Calculated properties

short-circuited NiAl(001)/Ga$_{0.67}$Sc$_{0.33}$N(0001)/NiAl(001) capacitor with a wurtzite film and Ni-terminated electrodes, 8 cation monolayers (ML), ordered zigzag-chain arrangement of the rarer cation, CsCl-type NiAl lattice-matched to the film by strain, ideal abrupt interfaces, one domain, counting starts at the interface at the tail of P
functional: r2SCAN+rVV10
remark: not checked against measurements
N(E$_F$) in cation plane 7: 0.019 per eV per cation
N(E$_F$) in cation plane 8: 0.042 per eV per cation

wurtzite Al$_{0.67}$Sc$_{0.33}$N(0001) thin-film capacitor with its top and bottom Pt(111) electrodes shorted together, 8 cation planes thick, ordered alloy with zigzag chains of the rarer cation, fcc Pt strained to fit the film, abrupt single-domain model, polarized from bottom to top, with one N vacancy in the layer of cation plane 5 from the bottom, one per 55 Å², neutral cell, planes counted from the interface that the polarization points away from
functional: r2SCAN+rVV10
remark: not checked against measurements
N(E$_F$) in cation plane 7: 0.0080 per eV per cation
N(E$_F$) in cation plane 8: 0.018 per eV per cation